Simulation summary

Calculations on Ti2Ga (P6_3/mmc) with BLYP yield a Ti spin moment of 0.00 μB.
Calculations on gamma-TiAl with optB88-vdW yield a Ti spin moment of 0.00 μB.
Calculations on B19 TiPt (Pmma) with DFT (PBEsol) yield a Ti spin moment of 0.00 μB.
With MS2, we obtain for B2 TiCo (Pm-3m) a Ti spin moment of 0.19 μB and a Co spin moment of 1.27 μB.
Calculations on spinel LiTi2O4 (Fd-3m) with optB86b-vdW yield a Ti spin moment of 0.00 μB.
Calculations on Heusler Pd2TiIn with revTPSS yield a Ti spin moment of 0.00 μB.
With RPBE, we obtain for TiMn2 Laves phase a Ti spin moment of 0.13 μB and a Mn spin moment of 0.91 μB.
Calculations on CdI2-type TiCl2 (P-3m1) with RPBE yield a Ti spin moment of 1.35 μB.
With r2SCAN0, we obtain for TiBr2 (P-3m1) a Ti spin moment of 1.64 μB.
With DFT (PBEsol), we obtain for B19 TiPd (Pmma) a Ti spin moment of 0.00 μB.
With DFT (r2SCAN), we obtain for C14 TiCr2 (P6_3/mmc) a Ti spin moment of 0.00 μB and a Cr spin moment of 0.00 μB.
With r2SCANh, we obtain for TiNiSb (F-43m) a Ti spin moment of 0.66 μB.